{"compound": "W5Al3(111) surface", "space_group": "P4/mmm, tetragonal", "method": "r2SCAN", "work function φ [eV]": 4.79}
{"compound": "AgThNTe", "space_group": "P4/nmm, tetragonal", "system": "temperature: 600, bands: hse06, carriers: holes, doping: 19", "method": "strained cells' stresses (r2SCAN)", "P-wave modulus M as provided to AMSET [GPa]": 131}
{"compound": "HgCd2ZnSb4", "space_group": "Pc", "method": "HSE06", "mean atomic volume [A^3/atom]": 28.2}
{"compound": "Ti4AlC3", "space_group": "P63/mmc", "system": "(10-12) surface", "method": "r2SCAN", "work function φ [eV]": 3.50}